When Mg2AlF7 (space group P-1) is calculated with DFT (r2SCAN), the atomic volume is 10.6 Å^3/atom.
When Zr2As3Se (space group P4mm) (spin-orbit: if heavy) is calculated with DFT (r2SCAN), the r2SCAN square-wire resistivity ρ (w = 8 nm, T = 300 K, any SOC correction included) is 35.1 μΩ-cm.